Crystal	Case	Method	Remark	Gas-phase electronic part of the Gibbs energy barrier at 25 °C [kJ/mol]	Continuum solvation part of the Gibbs energy barrier at 25 °C [kJ/mol]	Zero-point part of the Gibbs energy barrier at 25 °C [kJ/mol]	Thermal enthalpy part of the Gibbs energy barrier at 25 °C [kJ/mol]	Entropic (-TΔS) part of the Gibbs energy barrier at 25 °C [kJ/mol]
the aqueous cleavage of the Si-N bond of Si(OH)2F-NHSiH3 (a cluster model of silicon nitride) by OH⁻ with N(CH3)4⁺	3 further explicit waters, etchant at 1 mol/L, its parts already together, associative path	ωB97M-V/SMD//B3LYP-D4	this method missed its lab check; ωB97M-V's Si-N barriers are far below those from measured etch rates	-12.2	57.4	3.2	-8.4	20.7